Simulation summary

* Ca1 Mg7 O24 Si8 (P1, No. 1): r²SCAN density 3.19 g/cm³, energy above the convex hull of competing phases 11 meV per atom, cohesive energy of the solid 6.08 eV per atom